## In₂O₃(111) (bixbyite phase, hydroxylated, 3.4 μ-OH/nm²) + 4.5 adsorbed HF/nm², removal of one surface atom as H2O(g), simulation cell with a 1.78 nm² cross-section parallel to the surface
rev-vdW-DF2//r2SCAN+rVV10 results
remark: not checked against measurements; a rebuilt layer, which a real surface needn't reach; an upper bound
removal energy (at the easiest site found, with any ligands taken from the surface): 1.08 eV

## monoclinic HfO₂, Ba–N defect pair (Ba_{Hf}–N_{O}), charge -1, at a 3-fold site of O, C1 symmetry, local vibrational mode: the only one, mainly a stretch of O-N
HSE06 at r2SCAN's lattice results
remark: its lab check passed, but had no case like this
harmonic wavenumber: 946 cm-1

## 4H-SiC (space group P63mc), Co on Si's site, on the hexagonal site of Si, net spin 1 μB at charge 0 and 2 μB at charge -1, in a metastable form at charge -1
HSE06 + one-dimensional multiphonon theory results
remark: from an extrapolated curve; other routes probably dominate; such values missed their lab check badly, and real capture can be far faster
direct multiphonon capture cross-section at 300 K (electron capture at charge 0): 6.7e-24 cm²
direct multiphonon capture cross-section at 150 K (electron capture at charge 0): 3.6e-24 cm²
direct multiphonon capture cross-section at 450 K (electron capture at charge 0): 2.3e-23 cm²
direct multiphonon capture coefficient at 300 K (electron capture at charge 0): 1.3e-16 cm³/s
activation energy of the capture cross-section near 300 K (electron capture at charge 0): 0.06 eV
direct multiphonon capture cross-section at 300 K (hole capture at charge -1): 6.1e-18 cm²

## electron-attachment-induced cleavage of vapor-phase GeClBr into neutral GeBr and the atomic chlorine anion
ωB97M-V//ωB97X-D3(BJ) results
remark: not checked against measurements
thermochemical threshold energy at 0 K: 0.43 eV

## gaseous GaH3(thf), name: trihydrido(tetrahydrofuran)gallium
CCSD(T)//ωB97X-D3(BJ) results
remark: not checked against measurements; the ion is at best metastable; a dipole-bound anion wouldn't show in this basis
adiabatic electron affinity (the anion is in loosely held pieces): -0.18 eV

## Zr₂Al₂O₇ with an amorphous structure, reaction Al-O + NH3 → Al-NH2 + H-O of one molecule with one Al-O bond, one reaction site chosen for a low transition state: 1.83 Å bond, attacked Al 5-fold coordinated by O, leaving O linked to 2 Al and 1 Zr, making angles of 111° and 127° with the bond
rev-vdW-DF2 on r2SCAN+rVV10 geometries results
remark: barely checked against measurements; a learned potential made the glass; other bonds change too; probably about 0.2 eV too low, to judge by coupled cluster on molecules; the search is unsure in glasses with a metal; the attacked bond doesn't fully break
transition-state energy (relative to the free gas and the empty glass): 1.17 eV
activation barrier (from the molecule's lowest state beside the bond): 1.28 eV

## gaseous W(NtBu)2(py)2Cl2, from the crystal with space group Pna21, 4 formula units per primitive cell
r2SCAN on an unrelaxed geometry taken from a crystal results
energy of the S = 1 state relative to the S = 0 state: 250 kJ/mol

## reaction Mo(PhEt)* → Mo(cyclo[C(CHCH3)CHCHCHCHCH])* + H* on Mo(111), PhEt: ethylbenzene
rev-vdW-DF2 results
remark: this method puts whole depositions too far uphill
reaction energy (each species adsorbed separately): -0.24 eV

## N at the (21-31) twin boundary in hcp Ru, 1.07 solute atoms per nm²
r2SCAN results
remark: this method missed its lab check
segregation energy from its most stable site in bulk Ru (negative if bound) (most stable site): -1.70 eV

## bare Cu(111) versus amorphous HfO2 with 6.7 OH per nm², initial uptake of MoO2Cl2 after the inhibitor butylphosphonic acid (100 Pa; a layer with a one-molecule gap in each cell wherever it stays), precursor at 10 Pa
transition-state theory on r2SCAN+rVV10 (no better than guessing on published processes) results
remark: this method missed its lab check on sticking probabilities; first steps on ideal surfaces, not a film's selectivity; one patch of a glass that a learned potential made; the limits are for a further step that takes 1 s or no time; this approach missed its lab check on selectivity; uptake on Cu(111) is rough; uptake on HfO2 is rough
lower limit of log10 of the uptake rate on Cu(111) over that on HfO2 (250 °C): -8.3
lower limit of log10 of the uptake rate on Cu(111) over that on HfO2 (400 °C): -10.2
lower limit of log10 of the uptake rate on Cu(111) over that on HfO2 (550 °C): -10.9
upper limit of log10 of the uptake rate on Cu(111) over that on HfO2 (250 °C): -2.1
upper limit of log10 of the uptake rate on Cu(111) over that on HfO2 (400 °C): -1.5
upper limit of log10 of the uptake rate on Cu(111) over that on HfO2 (550 °C): -1.1

## normal spinel Al₂MgO₄, Na dopant on an Al site
DD-RSH-CAM results
distance from the Na atom to its nearest neighbour, O (charge -2): 2.19 Å
displacement of the Na atom from the lattice site (charge -2): 0.00 Å

## aqueous Si–N cleavage in a silicon nitride cluster model (ring Si(OH)₂NH(SiH₂NH)₃, site Si(OH)₂-NH, etchant H₃PO₄), extra explicit waters: 3, etchant: 1 M, mechanism: associative
r2SCAN-D4/SMD//B3LYP-D4 results
remark: this method missed its lab check; the change with temperature is unreliable; ωB97M-V's Si-N barriers are far below those from measured etch rates
log10 of the Eyring rate per bond in s⁻¹ (80 °C, 1 mol/L of etchant): 6.0
log10 of the Eyring rate per bond in s⁻¹ (160 °C, 1 mol/L of etchant): 5.2

## silicon (100) surface in the 2×1 reconstruction with one fluorine atom at each end of every dimer, etch step (*Si)2(*SiF)SiF + CF2(g) → (*Si)2SiF-CF2-*SiF (CF2 inserting into the Si-Si dimer bond), computational cell spanning 1.18 nm² in the surface plane
HSE06-D3(BJ)//r2SCAN+rVV10 results
remark: its k-points omit Γ, so the gap may be too wide
theoretical gap of the thin slab with its surface states (before the step): 1.88 eV
highest occupied level of the slab (before the step, relative to vacuum): -7.12 eV
lowest unoccupied level of the slab (before the step, relative to vacuum): -5.24 eV
theoretical gap of the thin slab with its surface states (at the transition state): 1.89 eV
theoretical gap of the thin slab with its surface states (with the products adsorbed): 1.96 eV

## water-solvated [VO(C₂H₃O₂)(OH)₂(H₂O)] complex, distorted octahedral, singlet, ligand bound by 2 carboxyl O; ligand, in any protonation state: acetate
B3LYP-D4/C-PCM with no outer waters results
highest harmonic wavenumber: 3837 cm-1

## H adatom on a freestanding 2H-MoSe₂ monolayer
dielectric-dependent range-separated hybrid r2SCAN results
most stable charge with Fermi level in mid gap: 0.00 e
highest stable charge: 1 e
lowest stable charge: -1 e

## two-atom system of uncharged Ge and Ru in free space, for the lowest-energy unrestricted determinant found
scalar-relativistic r2SCAN results
expectation value of S² (0.7 Å apart): 0.00
expectation value of S² (0.8 Å apart): 0.00
expectation value of S² (0.9 Å apart): 0.00
expectation value of S² (1 Å apart): 0.00
expectation value of S² (1.1 Å apart): 0.00
expectation value of S² (1.2 Å apart): 0.02

## gas-phase ion-pair formation e⁻ + ZrCl3(OiPr) → ZrCl3⁻ + OiPr⁺ (rearranged) + e⁻
PBE0-D3(BJ)//ωB97X-D3(BJ) results
remark: not checked against measurements; a ground state's spin is unsure
thermochemical threshold energy at 0 K: 9.32 eV

## W(CO)₆ adsorbed on non-crystalline SiO₂ after drying, with strained, exposed Si atoms and 1.4 free OH per square nanometre, not dissociated, surface concentration 0.69E14 cm-2
rev-vdW-DF2//r2SCAN+rVV10 results
remark: the same calculation in r2SCAN+rVV10 missed its lab check; one small patch, and a learned potential made the glass; the surface is metastable, as it has a lower form
adsorption energy (negative if bound): -0.52 eV

## monoclinic (P21/c) ZrO2 with Cr on 6.25% of the cation sites and compensating vacancies on 1.56% of the O sites, stress-free, one quasi-random Zr30Cr2O63 cell
PBEsol results
mean static permittivity (at fixed strain): 20.6
lowest principal static permittivity (at fixed strain): 17.2
middle principal static permittivity (at fixed strain): 21.0
highest principal static permittivity (at fixed strain): 23.8

## a free-standing (111) film of 5 cation layers cut from monoclinic (P21/c) Hf0.5Zr0.5O2, Hf and Zr in alternate planes, with 1 × (O replaced by 2 F) on each face per 49 Å² cell
r2SCAN+rVV10 results
remark: not checked against measurements
change from the bulk in the spacing between cation layers 1 and 2 (counted from the face with the higher vacuum level): 0.1 %
change from the bulk in the spacing between cation layers 2 and 3 (counted from the face with the higher vacuum level): 0.0 %
change from the bulk in the spacing between cation layers 3 and 4 (counted from the face with the higher vacuum level): 0.0 %
change from the bulk in the spacing between cation layers 4 and 5 (counted from the face with the higher vacuum level): 0.1 %

## polar orthorhombic (Pca21) ZrO2 with Te on 6.25% of the cation sites, stress-free, one quasi-random Zr30Te2O64 cell
r2SCAN+rVV10 results
volume per cation site: 34.22 Å³
mean polar displacement of the anions from their fluorite sites: 0.280 Å

## MgO, F–F defect pair (F_{O}–F_{O}), lowest formation energy configuration for each q
DD-r2SCAN results
remark: not checked against measurements
relaxation volume (charge 0): 15.2 Å³
slope of the formation energy with tensile biaxial strain in the (001) plane (charge 0, minimum over orientations): -289 meV/%
slope of the formation energy with tensile biaxial strain in the (001) plane (charge 0, maximum over orientations): -216 meV/%
slope of the formation energy with tensile strain under uniaxial stress along [110] (charge 0, minimum over orientations): -176 meV/%
slope of the formation energy with tensile strain under uniaxial stress along [110] (charge 0, maximum over orientations): -95 meV/%

## aqueous cleavage of the Si-O bond of Si(OSiH3)2(CH3)-OSiH3 (a cluster model of a low-k organosilicate) by H2O2 (keeping its O-O bond), extra explicit waters: 3, etchant: 1 M, mechanism: associative
LC-ωPBE-D3(BJ)/SMD//B3LYP-D4 results
remark: this method missed its lab check
Gibbs energy of the reactant complex relative to the separated reactants (25 °C): 34.8 kJ/mol
Gibbs energy of the intermediate relative to the separated reactants (adduct, 25 °C): 112.7 kJ/mol
Gibbs energy of the product complex relative to the separated reactants (25 °C): 51.3 kJ/mol

## a single Ru adatom on Cu(111) under 3% of biaxial tension
r2SCAN+rVV10 results
distance to the nearest Cu atom (at its lowest site): 2.43 Å
height above the clean surface's outermost atom (at its lowest site): 1.82 Å
Bader charge (at its lowest site): 0.08 e
magnitude of its Hirshfeld spin moment (at its lowest site): 2.62 μB
energy in the hcp hollow less that in the fcc hollow: 0.014 eV